Calculated properties

r2SCAN meta-GGA run on diffusion of the interstitial N along the Σ5 (310)[001] symmetric tilt grain boundary in θ-CuAl2 (remark: not checked against measurements) finished: ΔE_seg (reference: same defect in bulk CuAl2, negative = segregation favored) = -0.16 eV